Computed values

Compound	Space group	System	Theory	Average volume per atom [Å3/atom]
CuGePSe	R3m	-0.75% biaxial strain in the (10-10) plane	PBEsol	20.1
intermetallic W$_{3}$Pb	Pm$\bar{3}$n	+0.5% equibiaxial strain in (111)	r2SCAN	17.4